Simulation summary

Task: estimate the r²SCAN+rVV10 result for a lead dopant on an arsenic site (next to 2 Si) in Ba<sub>3</sub>Si<sub>2</sub>As<sub>4</sub> [C2/c, #15] (1/16 substitution) (remark: doubtful: it includes the strain energy of another functional's geometry).
Answer: substitution energy 2.05 eV

Q: What does PET-MAD-S 1.6 (machine-learned potential) give for the V-Ir compound V<sub>5</sub>Ir [Cmmm, #65] (remark: without LO-TO splitting)?
A: The highest zone-center phonon frequency is 279 cm⁻¹.

Task: estimate the r²SCAN result for Sn substituting for Sb (site 2 of 2) in Ga2PSb [P3m1] (1 in 8).
Answer: lattice constant a 4.068 Å, lattice constant c 13.58 Å, mean distance from the doped site to its 4 nearest neighbours 2.565 Å and change in volume per atom -0.308 %

Q: What does GGA-PBEsol give for the (101) surface of Ag-Zn-Al compound Ag<sub>4</sub>Zn<sub>5</sub>Al [P4/mmm, #123] (11.0-Å-thick slab)?
A: The surface energy is 1.02 J/m².

Task: estimate the MACE-MPA-0 (machine-learned potential) result for LiZnCdGaSe<sub>4</sub> [I-4, #82].
Answer: formation energy -0.80 eV per atom

Task: estimate the N12 result for the (11-20) surface of LaAuAs [P63/mmc] (6.6 Å film) (remark: doubtful: it includes the strain energy of another functional's geometry).
Answer: surface energy 0.79 J/m²

Task: estimate the GGA-PBEsol result for a zinc dopant on an aluminum site (8-fold site) in Ba-Ga-Al compound BaGa<sub>4</sub>Al<sub>3</sub> [P4/mmm, #123] (4.17% Zn doping).
Answer: density of states within about 0.4 eV of the Fermi level 0.289 states/eV per atom

Q: What does optPBE-vdW give for Ni8Al [I4/mmm] (remark: doubtful: it includes the strain energy of another functional's geometry)?
A: The formation energy is -0.16 eV per atom.

Q: What does HSE give for the (100) surface of CaNiPN [P4/nmm, #129] (5.4-Å-thick slab)?
A: The theoretical band gap is 0.00 eV.

Q: What does HSE give for Pd substituting for Sc in thortveitite (Sc2Si2O7) [C2/m] (16.7% Pd)?
A: The theoretical widest gap near the Fermi level is 2.601 eV, the theoretical gap between filled and empty levels is 2.487 eV, the net spin moment of the cell is 1 μB and the largest spin moment on one atom is 0.652 μB.

Task: estimate the GGA-PBEsol result for Ti<sub>5</sub>Si (titanium silicide) [Cmmm, #65] (remark: doubtful: it relaxed to a cell whose proportions differ from the given one's by over 8%).
Answer: density of states within about 0.4 eV of the Fermi level 1.327 states/eV per atom

Q: What does r²SCAN give for the (11-20) surface of Hf<sub>4</sub>AuGaN<sub>2</sub> (hafnium gold gallium nitride) [P-6m2, #187] (4.8-Å-thick slab)?
A: The theoretical band gap is 0.00 eV.

Q: What does BLYP give for a cadmium dopant on a copper site in Pd-Cu-Sn compound PdCuSn<sub>4</sub> [Fmmm, #69] (1/4 substitution) (remark: doubtful: it includes the strain energy of another functional's geometry)?
A: The substitution energy is -0.17 eV.

Task: estimate the r²SCAN result for a neutral Co-on-Mo antisite in Mo2CoNi [I4/mmm] (32-atom cell, from the pure elements).
Answer: formation energy 0.42 eV

Task: estimate the r²SCAN result for the (001) surface of Ru<sub>2</sub>Si (ruthenium silicide) [C2/m, #12] (5.4-Å-thick slab).
Answer: work function 4.60 eV

Task: estimate the MACE-MPA-0 (machine-learned potential) result for a neutral missing calcium atom in CaZn<sub>4</sub>Ge<sub>3</sub> (calcium zinc germanide) [P4/mmm, #123] (32-atom supercell, elemental reference states).
Answer: formation energy 2.22 eV

Task: estimate the HSE result for a (11-20) film of MgLa2HfO6 (about 11 Å thick, with S for the outermost O).
Answer: theoretical band gap 4.23 eV

Task: estimate the PBEsol+SOC result for MnSn<sub>2</sub>SbO<sub>8</sub> [Cmmm, #65].
Answer: density of states within about 0.4 eV of the Fermi level 0.142 states/eV per atom, largest spin moment on one atom 3.613 μB and largest orbital moment on one atom, in size 0.020 μB

Task: estimate the HSE result for Ag<sub>4</sub>Pd<sub>2</sub>InSb (silver palladium indium antimonide) [Immm, #71].
Answer: formation energy -0.19 eV per atom

In the lab, WGe2 (I4/mmm) shows a = 3.32, c = 8.192 Å (β, C11b MoSi2-type, high-pressure synthesised phase).
Task: estimate the GGA-PBEsol result for WGe<sub>2</sub> (tungsten germanide) [I4/mmm, #139].
Answer: lattice constant a 3.304 Å and lattice constant c 8.199 Å

Q: What does HSE give for a neutral H interstitial in Ca3Mg2Ga4 [C2/m] (27-atom cell)?
A: The density of states within about 0.4 eV of the Fermi level is 0.336 states/eV per atom.

Q: What does SevenNet-l3i5 (machine-learned potential) give for chalcopyrite ZnSiAs2 [I-42d]?
A: The volume is 22.3 Å³ per atom.

Q: What does BLYP give for In<sub>6</sub>BiSb<sub>2</sub>Se<sub>3</sub> [C2/m, #12]?
A: The theoretical band gap is 0.00 eV.

Q: What does GGA-PBEsol give for the (100) surface of YPd2Au8 [C2/m] (14.4 Å film)?
A: The work function is 4.85 eV.